Computed values

1. tetragonal CrF4 in P42/mnm, no. 136: PBE computed VBM–CBM gap 0.48 eV
2. NaMnWBr6 in P312: r2SCAN+U computed VBM–CBM gap 3.74 eV